Calculated properties

## nitrogen dangling bond backed by one aluminum and two gallium atoms in the vicinity of the Al2O3/Al0.25Ga0.75N(0001) interface, 1.1 Å into the Al0.25Ga0.75N from interface 2, the N face, (000-1), of Al0.25Ga0.75N against Al2O3, total charge 0, reaction: N-H + H′2 → N-H′ + HH′
r2SCAN+rVV10 results
remark: one path at one site in one model; not checked against measurements
forward barrier: 2.59 eV
reverse barrier: 2.59 eV
reaction energy (final less initial state): 0.00 eV

## Si4O5N2 on a Si(001) substrate, Si dangling bond (backed by three Si, a model of the Pb1 centre) near the interface, 1.0 Å into the Si from interface 2, total charge -1, reaction: Si-H + H in a bond of the channel → bare Si + H2
r2SCAN meta-GGA results
remark: one path at one site in one model; the bonds that change differ from those named; the same calculation in HSE06 missed its lab check
forward barrier: 1.31 eV
reverse barrier: 0.45 eV
reaction energy (final less initial state): 0.85 eV

## a regular Ga-O bond near the interface of amorphous HfO2 on amorphous InGaZnO4, 1.4 Å into the amorphous InGaZnO4 from interface 2, total charge 0, reaction: among the atoms of Ga-O + H2, a step that breaks Ga-O and H-H and forms Ga-O, In-H, Zn-O and O-H
RPBE results
remark: one path at one site in one model; a more direct path may be much lower; not checked against measurements
forward barrier: 0.79 eV
reverse barrier: 0.91 eV

## O vacancy near the interface of Hf0.5Zr0.5O2 on SiO2 on Si(001), 0.1 Å into the amorphous SiO2 from interface 2, the first interface of SiO2 with Hf0.5Zr0.5O2, total charge 0, reaction: the O vacancy + H2 → 2 H on its cations
RPBE results
remark: one path at one site in one model; not checked against measurements
forward barrier: 0.26 eV
reverse barrier: 2.34 eV
reaction energy (final less initial state): -2.08 eV

## a regular Al-O bond near the interface of Al2O3 on Ga-terminated GaAs(001), 1.2 Å into the amorphous Al2O3 from interface 1, the upper cation-terminated (001) face of GaAs against Al2O3, total charge 0, reaction: Al-O + H2O → Al-OH + H-O
r2SCAN+rVV10 results
remark: one path at one site in one model; not checked against measurements
forward barrier: 1.02 eV
reverse barrier: 0.09 eV
reaction energy (final less initial state): 0.93 eV

## unsaturated bond on a Ge atom bonded to three other Ge atoms, close to the interface of Al2O3 on Ge(001), 0.6 Å into the Ge from interface 2, the lower (001) face of Ge against Al2O3, total charge 0, reaction: Ge• + H2O → Ge-OH + H
r2SCAN+rVV10 results
remark: one path at one site in one model; the bonds that change differ from those named; the released atom ends up bonded, not free; the start is hardly a minimum; not checked against measurements
forward barrier: 0.00 eV

## a Si dangling bond (backed by two Ge and one O) near the interface of HfO2/SiO2 on Si0.75Ge0.25(001) strained to Si, 0.4 Å into the Si0.75Ge0.25 from interface 4, the lower (001) face of Si0.75Ge0.25 against SiO2, total charge +1, reaction: Si-H + H in a bond of the channel → bare Si + H2
HSE06 hybrid DFT results
remark: one path at one site in one model; this method missed its lab check
forward barrier: 1.25 eV
reverse barrier: 0.83 eV
reaction energy (final less initial state): 0.42 eV

## regular Al–O bond near the interface between amorphous InGaZnO4 and amorphous Al2O3 on top of it, 0.8 Å into the amorphous Al2O3 from interface 2, total charge 0, reaction: Al-O + H2 → Al-H + H-O
RPBE results
remark: one path at one site in one model; a doubtful saddle; no saddle lies above both ends; not checked against measurements
forward barrier: 0.48 eV
reverse barrier: 0.00 eV

## Si(001) under nitrided SiO2, Si dangling bond (backed by three Si, a centre of the Pb family) near the interface, 1.0 Å into the Si from interface 1, total charge 0, reaction: Si• + H2 → Si-H + H
r2SCAN+rVV10 results
remark: one path at one site in one model; the released atom ends up bonded, not free; the same calculation in HSE06 missed its lab check
forward barrier: 0.24 eV
reverse barrier: 0.26 eV
reaction energy (final less initial state): -0.02 eV

## regular silicon-silicon bond near the interface of SiO2 on Si0.75Ge0.25(001) biaxially strained to match silicon, 1.6 Å into the Si0.75Ge0.25 from interface 1, total charge 0, reaction: among the atoms of Si-Si + H2O, a step that breaks Si-Si and O-H and forms Si-O, Si-H and Si-O
r2SCAN+rVV10 results
remark: one path at one site in one model; a more direct path may be much lower; not checked against measurements
forward barrier: 2.28 eV
reverse barrier: 2.02 eV

## regular Si-O bond near the interface of SiO2 on the polar faces of 4H-SiC, 0.1 Å into the amorphous SiO2 from interface 1, the Si face, (0001), of 4H-SiC against SiO2, total charge 0, reaction: Si-O + H2 → Si-H + H-O
RPBE results
remark: one path at one site in one model; the reactants have a lower arrangement; not checked against measurements
forward barrier: 1.11 eV
reaction energy (final less initial state): 0.36 eV

## regular O atom near the interface of amorphous SiO2 on β-Ga2O3(-201), 3.1 Å into the amorphous SiO2 from interface 2, total charge +1, reaction: O-H → H on another O, sought towards the channel's middle
HSE06 hybrid DFT results
remark: one path at one site in one model; not checked against measurements
forward barrier: 0.34 eV
reverse barrier: 1.05 eV
reaction energy (final less initial state): -0.71 eV

## an O vacancy near the interface of amorphous HfO2 on amorphous Al2O3, 0.1 Å into the amorphous Al2O3 from interface 1, total charge +1, reaction: H in the O vacancy → the vacancy + H on a nearby anion
HISS results
remark: one path at one site in one model; not checked against measurements
forward barrier: 2.28 eV
reverse barrier: 0.18 eV
reaction energy (final less initial state): 2.10 eV

## near-interface Ge dangling bond (back bonds: 2 Ge, 1 O) in GeO2 on Ge(001), 0.9 Å into the Ge from interface 1, total charge 0, reaction: Ge-H + H′2 → Ge-H′ + HH′
r2SCAN+rVV10 results
remark: one path at one site in one model; an end point may not be fully relaxed; more than one step, with one saddle converged; not checked against measurements
forward barrier: 2.46 eV

## regular Si-O bond near the interface of orthorhombic Hf0.5Zr0.5O2(100) on amorphous SiO2, 0.6 Å into the amorphous SiO2 from interface 1, total charge 0, reaction: among the atoms of Si-O + HF, a step that breaks Hf-O, Hf-O, Si-O, Si-F and O-H and forms Hf-O, Hf-O, Si-F, Si-O and O-H
r2SCAN+rVV10 results
remark: one path at one site in one model; a more direct path may be much lower; may include a change elsewhere in the stack; more than one step, with one saddle converged; not checked against measurements
forward barrier: 2.10 eV
reverse barrier: 0.13 eV

## near-interfacial V_O in an amorphous SiO2/InGaZnO4 bilayer, both layers amorphous, 1.3 Å into the amorphous SiO2 from interface 2, total charge +1, reaction: among the atoms of Si-H-Si, a step that breaks In-O, Zn-O, Zn-O, O-Si and Si-H and forms In-O, Zn-O, Si-Si and O-H
r2SCAN meta-GGA results
remark: one path at one site in one model; a more direct path may be much lower; not checked against measurements
forward barrier: 4.49 eV